First-principles data

AM05 gives the (110) surface of La4PdAg3 (P4/mmm) (5.3 Å film) a work function of 1.86 eV.